First-principles data

We ran OFR2 on CaIn2Ge2 [P-3m1] and found that its formation enthalpy is -0.3 eV atom⁻¹.
We ran DFT (r2SCAN) on In3WTe2 (indium tungsten telluride) [I4/mmm, No. 139] and found that its formation enthalpy is 0.4 eV atom⁻¹.
We ran r²SCAN+D3(BJ)-ATM on the Ag-Zr-Zn-Sn compound AgZrZnSn [Pmmm, No. 47] and found that its formation enthalpy is -0.3 eV atom⁻¹.
When Cd7MgSSe7 [P3m1, No. 156] is calculated with r²SCAN+rVV10, the formation enthalpy is -0.8 eV atom⁻¹.
When NaZnAs (sodium zinc arsenide) [P4/nmm, No. 129] is calculated with hybrid DFT (HSE06), the formation enthalpy is -0.5 eV atom⁻¹.
When ZnMgGeO4 [Imma, No. 74] is calculated with DFT (r2SCAN), the formation enthalpy is -2.1 eV atom⁻¹.
When YCu4Ag [F-43m] is calculated with hybrid DFT (HSE06) (remark: doubtful: it includes the strain energy of another functional's geometry), the formation enthalpy is -0.2 eV atom⁻¹.
When Y3Fe2Mg [P4/mmm] is calculated with hybrid DFT (HSE06) (remark: doubtful: it relaxed to a cell whose proportions differ from the given one's by over 8%), the formation enthalpy is 0.0 eV atom⁻¹.
When MoTaC2 (molybdenum tantalum carbide) [P6_3/mmc, No. 194] is calculated with PET-OMat-S (machine-learned potential), the formation enthalpy is -0.2 eV atom⁻¹.
We ran DFT (PBEsol) on Sn2SeS [I41/amd] and found that its formation enthalpy is -0.4 eV atom⁻¹.
We ran WC on HfSnO4 (hafnium tin oxide) [I4_1/amd, No. 141] (remark: doubtful: it includes the strain energy of another functional's geometry) and found that its formation enthalpy is -2.4 eV atom⁻¹.
We ran hybrid DFT (HSE06) on stannite-type ZnCu2GeTe4 and found that its formation enthalpy is -0.3 eV atom⁻¹.
When Cd2BrCl5 [C2, No. 5] is calculated with DFT (PBEsol), the formation enthalpy is -0.8 eV atom⁻¹.
When CaSr2SbBr2Cl [P4/mmm, No. 123] is calculated with DFT (r2SCAN), the formation enthalpy is -2.1 eV atom⁻¹.
When ScWN3 [R3c] is calculated with SevenNet-0 (machine-learned potential), the formation enthalpy is -1.0 eV atom⁻¹.
We ran DFT (r2SCAN) on BaPbGa2Al2Se8 [P422] and found that its formation enthalpy is -1.1 eV atom⁻¹.
When LaO2 [C2/m] is calculated with optB86b-vdW (remark: doubtful: it includes the strain energy of another functional's geometry), the formation enthalpy is -3.2 eV atom⁻¹.
We ran MS0 on CsRb2Au3P2 (cesium rubidium gold phosphide) [R-3m, No. 166] and found that its formation enthalpy is -0.6 eV atom⁻¹.
When Cs4BeAs2 [R-3m] is calculated with DFT (PBEsol), the formation enthalpy is -0.4 eV atom⁻¹.
When MgCo4Te2Se3 [P1] is calculated with AM05 (remark: doubtful: it includes the strain energy of another functional's geometry), the formation enthalpy is -0.2 eV atom⁻¹.
We ran rSCAN on the Hf-Ta-Nb-Cu compound HfTaNbCu [F-43m, No. 216] and found that its formation enthalpy is 0.1 eV atom⁻¹.
We ran DFT (LDA) on CaAgCuSi2 (calcium silver copper silicide) [I-4m2, No. 119] and found that its formation enthalpy is -0.4 eV atom⁻¹.
We ran PET-MAD-S 1.6 (machine-learned potential) on Zn3Se2Te [Imm2, No. 44] and found that its formation enthalpy is -0.8 eV atom⁻¹.
When K4HClBr2 [P2/m, No. 10] is calculated with PBEsol+D3, the formation enthalpy is -1.6 eV atom⁻¹.